Calculated properties

crystal & symmetry & system & theory & remark & result \\
\hline
Ru & P63/mmc & Ge on Ru's site at the I2 stacking fault on (0001) & PBEsol on r2SCAN geometries & not checked against measurements; the reference site may not be converged & segregation energy (on the site nearest the fault plane, negative if bound) -0.504 eV \\
wz-Al₀.₈₃Sc₀.₁₇N with a cation-site Gd concentration of 2.08% & - & stress-free, one quasi-random Al39Sc8GdN48 cell & DFT-HSE06 & - & longitudinal sound speed along c at open circuit 9.53 km/s \\
reaction GaO₂(g) + e⁻ → GaO(g) + O⁻(g) & - & - & PBE0-D3(BJ)//ωB97X-D3(BJ) & not checked against measurements & thermochemical threshold energy at 0 K 1.66 eV \\
W on In's site with added H near the interface of amorphous Al2O3 on amorphous In3GaZn2O8 & - & 6.5 Å into the amorphous In3GaZn2O8 from interface 1 & DFT-HSE06 & one site in one model; not checked against measurements & passivation reaction energy (negative if exothermic) exchanging atoms with H2 molecules (Fermi level at mid-gap of amorphous In3GaZn2O8) -1.17 eV \\
pristine RuAl (110) facet & - & C atom (in C4H12N2Si; bonded to 3 H and N; one of 4 alike) of reacted SiH2(NMe2)2 (split into C4H12N2Si (on Al and Ru) and 2 × H (on Ru)), coverage 1.00 per nm² & r2SCAN on r2SCAN+rVV10 geometries & other products may be lower; the hole is probably overscreened in this small cell; a charge-transfer final state, so the main line may lie higher & Bader charge of C (with the core hole, counting its charge) -0.77 e; adsorbate's gain of Bader electrons with the core hole (which overstates the charge transfer) 0.57 \\
gas-phase dissociative ionization e⁻ + AuMe → Au + CH3⁺ + 2 e⁻ & - & - & ωB97M-V//ωB97X-D3(BJ) & not checked against measurements & thermochemical threshold energy at 0 K 12.24 eV \\
reaction Al(hfac)(CH3)2* → Al(CH3)2* + hfac* on Rh(111) & - & hfac: hexafluoroacetylacetonate & harmonic transition-state theory on rev-vdW-DF2 & this method missed its lab check on barriers; DFT didn't follow the whole path & log10 of the backward rate constant in s⁻¹ (300 °C, per site at unit coverages) 11.3; log10 of the reaction probability per collision from the gas (300 °C) 0.0 \\
AlN in non-crystalline form & - & reaction Al-N + NH3 → Al-NH2 + H-N of one molecule with one Al-N bond, at one 1.86 Å bond picked for a low transition state, with the attacked Al bonded to 4 N, and the leaving N to 4 Al at angles of 86°, 107° and 162° to the bond & PBE0-D3(BJ) on r2SCAN+rVV10 geometries & barely checked against measurements; a learned potential made the glass; other bonds change too; probably about 0.2 eV too low, to judge by coupled cluster on molecules; the search is unsure in glasses with a metal; the attacked bond doesn't fully break & transition-state energy (relative to the free gas and the empty glass) -0.19 eV \\
an interstitial O2 molecule in amorphous InGaZnO4 of low density (4.75 g/cm³) & - & charge -2, as a peroxide ion, with O bonded to In at 2.12 Å, and O bonded to In at 2.15 Å, In at 2.16 Å & DFT-r2SCAN & a learned potential made the glass; in a larger cell the conduction band may take its electrons & O-O bond length 1.474 Å; highest harmonic wavenumber of the defect's atoms, with the host held 888 cm-1; mean Bader charge of that O -0.69 e \\
gaseous NbF5 & - & name: niobium pentafluoride & ωB97M-V//ωB97X-D3(BJ) & - & F 2p share of the orbital emptied by vertical ionization 99 %; root-mean-square radius of the orbital emptied by vertical ionization 1.6 Å \\
InP (110) surface, bare before adsorption, with 4.1 × 10¹⁴ F atoms/cm² adsorbed & - & removal of one surface atom as In(g), 1.47 nm² cell & rev-vdW-DF2//r2SCAN+rVV10 & not checked against measurements; a rebuilt layer, which a real surface needn't reach; an upper bound & removal energy (at the easiest site found, with any ligands taken from the surface) 4.47 eV \\
CH₃CCHC(CH₂)O* → CH₃CCHCCH₂* + O* on Ni/Si-terminated NiSi(111) & - & - & RPBE//rev-vdW-DF2 & - & activation barrier from the adsorbed reactant 0.94 eV \\